Calculated properties

| formula | space group | system | theory | result |
|---|---|---|---|---|
| CaMn3Pt4O12 | Immm | - | PBE+U | highest spin magnetic moment among all atomic sites 4.500 μ_B |
| ZrHfSr2O6 | Fm-3m | at 5 GPa | DFT-LDA | atomic volume 13 Å³/atom |
| ScBN2 | P3m1 | at 4 GPa | DFT (PBEsol) | static relative permittivity 25 |
| CGeSi14 | P-42m | - | GFN1-xTB (tight binding) | atomic volume 20 Å³/atom |